Simulation summary

DFT (PBEsol) predicts that HfSnO4 (R-3m, #166) (at a pressure of 10 GPa) has a relative volume variation of -3.808 %.